Simulation summary

According to PBEsol, monoclinic Ge$_2$PN$_3$ (space group P2$_1$) (remark: doubtful: the cell and its end members may not have kept one structure) has an energy of mixing ΔE$_{mix}$ (reference states: GeN$_2$ and GeP$_2$, both in space group Pa-3) of 203.0 meV/atom.
At the optB88-vdW level, rhombohedral Ge$_4$P$_5$N$_3$ (space group R3) (remark: doubtful: the cell and its end members may not have kept one structure) shows an energy of mixing ΔE$_{mix}$ (reference states: GeN$_2$ and GeP$_2$, both in space group Pa-3) of 130.8 meV/atom.
According to SCAN+rVV10, Ge2P3N (space group P21) (remark: doubtful: it includes the strain energy of another functional's geometry) has an energy of mixing ΔE$_{mix}$ (reference states: GeN$_2$ and GeP$_2$, both in space group Pa-3) of 81.42 meV/atom.